DFT-HSE06 run on AlGa₃Te₄ [P3m1, trigonal] finished: theoretical band gap E_g = 1.1 eV
DFT-r2SCAN run on V14N15 [R-3m] finished: theoretical band gap E_g = 0.0 eV